At the transition-state theory on r2SCAN+rVV10 level, the etch step Cl2(g) → Cl (held as an anion, near the surface but with no covalent bond to it) + Cl (on the site's own Si and its neighbour Si), with the surface's Si-Si (the named bond) parted (the first reaction of Cl2 near the Si-Si dimer bond of (*Ge)(*Si)(*SiCl)SiCl; Ge in place of one of the site's Si neighbours) on Si(100) 2×1 with both atoms of every dimer bearing one Cl (1.18 nm² surface cell) (remark: this method missed its lab check on barriers; another bond may react more easily) shows a log10 of the pseudo-first-order rate constant in s⁻¹ per free site, from the gas at 1 Torr and 25 °C of -5.9, a log10 of the pseudo-first-order rate constant in s⁻¹ per free site, from the gas at 1 Torr and 250 °C of -2.3, a log10 of the pseudo-first-order rate constant in s⁻¹ per free site, from the gas at 1 Torr and 600 °C of -0.3, a log10 of the first-order rate constant in s⁻¹ for reaction of the adsorbed reactant at 25 °C of 0.9 and a log10 of the first-order rate constant in s⁻¹ for reaction of the adsorbed reactant at 250 °C of 5.5.
At the transition-state theory on HSE06-D3(BJ)//r2SCAN+rVV10 with a CCSD(T) cluster correction level, the etch step (*O)2Si(OH)2 + HCOOH(g) → (*O)Si(OCHO)(OH)2 + *OH (HCOOH breaking the Si-O back bond) on hydroxylated α-quartz SiO₂(0001) (9.7 geminal silanols/nm²) (1.44 nm² surface cell) (remark: r2SCAN+rVV10 missed its lab check on barriers) shows a common logarithm of the rate in s⁻¹ per empty site for crossing the barrier from the gas at 1 Torr and 25 °C of -29.8, a common logarithm of the rate in s⁻¹ per empty site for crossing the barrier from the gas at 1 Torr and 250 °C of -17.0, a common logarithm of the rate in s⁻¹ per empty site for crossing the barrier from the gas at 1 Torr and 600 °C of -10.0, a base-10 logarithm of the first-order rate constant in s⁻¹ for reaction of the adsorbed reactant at 25 °C of -27.1, a base-10 logarithm of the first-order rate constant in s⁻¹ for reaction of the adsorbed reactant at 250 °C of -10.6 and a base-10 logarithm of the first-order rate constant in s⁻¹ for reaction of the adsorbed reactant at 600 °C of -1.8.
At the transition-state theory on rev-vdW-DF2//r2SCAN+rVV10 level, the reaction Ge2H6(g) → GeH3* + GeH3* (dissociative adsorption) at the two atoms of one dimer (bare Ge and bare Ge) on otherwise H-covered Si(001)-2×1 (2.36 nm² cell) (remark: r2SCAN+rVV10 missed its lab check on barriers) shows a lg(r/s⁻¹) per free surface site, gas → TS, 1 Torr, 400 °C of 0.0, a lg(r/s⁻¹) per free surface site, gas → TS, 1 Torr, 600 °C of 0.4, a lg(r/s⁻¹) per free surface site, gas → TS, 1 Torr, 800 °C of 0.6, a lg(r/s⁻¹) per free surface site, gas → TS, 1 Torr, 1000 °C of 0.8, a log₁₀ of the first-order rate constant for reaction from the adsorbed state, in s⁻¹, at 400 °C of 7.7 and a log₁₀ of the first-order rate constant for reaction from the adsorbed state, in s⁻¹, at 600 °C of 8.7.
At the transition-state theory on r2SCAN+rVV10 level, the etch step (*N)2(*NH)Si(OH) + HF(g) → (*N)(*NH)SiF(OH) + *NH (HF breaking the Si-N back bond (to *N)) on β-Si3N4(0001) with 6.0 NH2 and 6.0 NH per nm² (1.50 nm² cell) (remark: this method missed its lab check on barriers; a higher saddle may lie on the way) shows a common logarithm of the rate in s⁻¹ per empty site for crossing the barrier from the gas at 1 Torr and 250 °C of -9.4, a common logarithm of the rate in s⁻¹ per empty site for crossing the barrier from the gas at 1 Torr and 600 °C of -4.7, a base-10 logarithm of the first-order rate constant in s⁻¹ for reaction of the adsorbed reactant at 25 °C of -20.3, a base-10 logarithm of the first-order rate constant in s⁻¹ for reaction of the adsorbed reactant at 250 °C of -6.2 and a base-10 logarithm of the first-order rate constant in s⁻¹ for reaction of the adsorbed reactant at 600 °C of 1.3.
According to transition-state theory on HSE06-D3(BJ)//r2SCAN+rVV10, the ligand transfer F* + SiCl4 → Cl* + SiFCl3, which hands Cl to a top Al atom (originally bonded to 2 O and 2 F) on fluorinated α-Al2O3(0001), with 10.2 F per nm² (1.37 nm² cell) (remark: r2SCAN+rVV10 missed its lab check on barriers; the starting site has a lower form) has a log10 of the pseudo-first-order rate constant in s⁻¹ per free site, from the gas at 1 Torr and 150 °C of -0.8, a log10 of the pseudo-first-order rate constant in s⁻¹ per free site, from the gas at 1 Torr and 250 °C of -0.4, a log10 of the pseudo-first-order rate constant in s⁻¹ per free site, from the gas at 1 Torr and 350 °C of -0.2, a log10 of the first-order rate constant in s⁻¹ for reaction of the adsorbed reactant at 150 °C of 6.1, a log10 of the first-order rate constant in s⁻¹ for reaction of the adsorbed reactant at 250 °C of 7.2 and a log10 of the first-order rate constant in s⁻¹ for reaction of the adsorbed reactant at 350 °C of 7.9.
At the transition-state theory on RPBE//r2SCAN+rVV10 level, the reaction GeH4(g) + Cl* → H* + GeH3Cl(g) (exchange with a surface group; the two bonds swap partners) at a surface Ge atom on Cl-covered Ge(110) (1.36 nm² cell) (remark: not checked against measurements; includes the strain of a crowded layer) shows a lg(r/s⁻¹) per free surface site, gas → TS, 1 Torr, 300 °C of -18.8, a lg(r/s⁻¹) per free surface site, gas → TS, 1 Torr, 400 °C of -15.6 and a lg(r/s⁻¹) per free surface site, gas → TS, 1 Torr, 500 °C of -13.1.